We ran r2SCAN+rVV10 on the (1 0 0) surface of NiCoGeSi [P2$_{1}$] (slab thickness = 13.7 Å) (remark: doubtful: it includes the strain energy of another functional's geometry) and found that its surface energy γ is 1.31 J/m^2. We ran PET-OMat-S+D3(BJ) (machine-learned potential) on Se2S [C2] and found that its B$_{0}$ is 21 GPa. We ran HSE06 on a substitutional In impurity at the Ti site (In$_{\mathrm{Ti}}$) in rhombohedral barium titanium oxide (1 out of 7) (remark: doubtful) and found that its cell spin magnetic moment is 0.999 μ_B. When In$_{5}$As$_{3}$Sb$_{2}$ [Imm2] is calculated with PBE, the lattice constant a is 4.511 Å, the unit-cell parameter b is 22.53 Å, the length of lattice vector c is 6.334 Å, the crystal density is 5.377 g/cm3, the nearest-neighbor distance averaged over all atoms is 2.712 Å and the shortest interatomic contact is 2.675 Å. When the (110) surface of MoSi2-type Ti2Zn [I4/mmm] (4.3 Å film) is calculated with MACE-MPA-0 (machine-learned potential), the surface energy γ is 1.52 J/m^2. When a substitutional I impurity at the Te site (I$_{\mathrm{Te}}$) (next to 3 Ga) in GaInSeTe [P3m1] (1 out of 8) is calculated with MACE-MPA-0+D3(BJ) (machine-learned potential), the substitution energy is -0.48 eV. We ran PBE on InPd$_{5}$P [P4/mmm] and found that its electronic density of states near the Fermi level (within about 0.4 eV) is 0.229 states/eV per atom. We ran PBEsol on neutral Si on the Mg site (Si$_{\mathrm{Mg}}$) in LiNbO3-type magnesium metasilicate (40-site supercell, all Δμ = 0 relative to the elemental phases) and found that its energy of formation is 5.53 eV. We ran PET-MAD-S 1.6 (machine-learned potential) on Cd$_{2}$BaSb$_{2}$ [P$\bar{3}$m1] and found that its E$_{form}$ is -0.71 eV per atom. We ran PBE+D3(BJ) on TiZrSe$_{4}$ [P2/m] and found that its E$_{form}$ is -1.22 eV per atom. When Sc$_{4}$Al$_{3}$N$_{7}$ [C2/m] is calculated with PBE, the E$_{form}$ is -1.52 eV per atom. When a neutral Al-site vacancy (V$_{\mathrm{Al}}$) in AlGa$_{2}$PSb$_{2}$ [P3m1] (supercell size: 24 atoms) is calculated with PBE, the electronic density of states near the Fermi level (within about 0.4 eV) is 0.286 states/eV per atom. We ran PBE on the (0 0 1) surface of Nb$_{3}$CN$_{2}$ [Immm] (slab thickness = 18.8 Å) and found that its electronic density of states near the Fermi level (within about 0.2 eV) is 0.417 states/eV per atom. We ran PBE on the (0 0 1) surface of BiNaO$_{2}$ [C2/c] (slab thickness = 7.2 Å) and found that its nearest-neighbor distance averaged over all atoms is 2.217 Å, its film thickness t from the outermost nuclear positions is 4.902 Å and its shortest interatomic contact is 2.058 Å. We ran PBEsol on the (110) surface of Heusler MnCo2Si [Fm-3m] (7.9 Å film) and found that its nearest-neighbor distance averaged over all atoms is 2.350 Å, its film thickness t from the outermost nuclear positions is 6.116 Å and its shortest interatomic contact is 2.290 Å. When Ta$_{2}$ScLuO$_{8}$ [Cm] is calculated with PBE, the m$_{e}$* is 1.02 m_e.